Calculated properties

PBEsol with a finer k-mesh on r2SCAN+rVV10 geometries run on orthorhombic (Pca2_1) Hf0.5Zr0.5O2(001) ferroelectric capacitor with Mo(110) electrodes at zero bias, 8 cation planes thick, ordered alloy, bcc Mo strained to fit the film, abrupt single-domain model, polarization counted from cubic fluorite, with 1/2 F added for each outermost cation at its top interface, at the top electrode (remark: the same calculation in r2SCAN+rVV10 missed its lab check; includes any change in the interface's bonding) finished: Φn(P away from electrode) − Φn(P toward electrode) = -0.47 eV